With GGA-PBEsol, we obtain for the (312) surface of Ni2B (space group I4/mcm) (no spin) a surface energy of 2.69 J/m2.

With r²SCAN, we obtain for the (10-11) surface of Ti2HgN (space group P63/mmc) a surface energy of 1.80 J/m2.

With r²SCAN, we obtain for orthorhombic Sc2NiSi3 (111) (space group Pmmn, orthorhombic) (no spin) a surface energy of 1.48 J/m2.

With r2SCAN+rVV10, we obtain for triclinic RhTe7Se32 (-111) (space group P1, triclinic) (remark: perhaps lowered by a distortion) a surface energy of 0.23 J/m2.

Calculations on the (101) surface of Ca2PtO4 (space group Pbam) with r²SCAN yield a surface energy of 1.55 J/m2.

Calculations on trigonal K3Tl(TeO3)2 (10-12) (space group P-3, trigonal) with r²SCAN yield a surface energy of 0.22 J/m2.

With r2SCAN+rVV10, we obtain for tetragonal bismuth copper oxysulfide (114) (space group P4/nmm, tetragonal) a surface energy of 0.82 J/m2.

Calculations on the (331) surface of LiRhAl2 (space group Fm-3m) with r2SCAN+rVV10 yield a surface energy of 1.64 J/m2.

With r²SCAN, we obtain for half-Heusler MgAuSn (100) a surface energy of 0.99 J/m2.

Calculations on monoclinic Rb2Zn2O3 (001) (space group C2/m, monoclinic) with r²SCAN yield a surface energy of 0.25 J/m2.

Calculations on the (21-30) surface of LaVGe3 (space group P63/mmc) with GGA-PBEsol yield a surface energy of 1.29 J/m2.

With r2SCAN+rVV10, we obtain for hexagonal indium nitride (20-21) a surface energy of 1.92 J/m2.

With r²SCAN, we obtain for tetragonal triniobium tin (110) (space group P42/n, tetragonal) a surface energy of 1.18 J/m2.

Calculations on trigonal indium(III) telluride (0001) (space group P-3m1, trigonal) with r2SCAN+rVV10 yield a surface energy of 0.16 J/m2.

With r2SCAN+rVV10, we obtain for orthorhombic SbAsS3 (102) (space group Pnma, orthorhombic) a surface energy of 0.26 J/m2.

With r2SCAN+rVV10, we obtain for B2 ScAl (110) a surface energy of 1.47 J/m2.